rhombohedral GdTi3(BO3)4 (space group No. 155) / DFT-r2SCAN / net magnetic moment μ 0.20 μB/atom
tetragonal RhIrPt (space group No. 107) / DFT-r2SCAN / net magnetic moment μ 0.00 μB/atom
rhombohedral SrSiF6 (strontium silicofluoride) (space group No. 148) / r²SCAN0 / net magnetic moment μ 0.00 μB/atom
half-Heusler TbPdSb / DFT-PBE (remark: 4f moments left out) / net magnetic moment μ 0.00 μB/atom
tetragonal Mo2CrB2H (space group No. 127) / DFT-r2SCAN / net magnetic moment μ 0.00 μB/atom
tetragonal Ni3Ga3Ge4 (space group No. 107) / DFT-r2SCAN / net magnetic moment μ 0.00 μB/atom
tetragonal LaEuMg (space group No. 107) / DFT-PBE / net magnetic moment μ 0.00 μB/atom
orthorhombic Mn3Ge2Sb (space group No. 63) / DFT-r2SCAN / net magnetic moment μ 1.62 μB/atom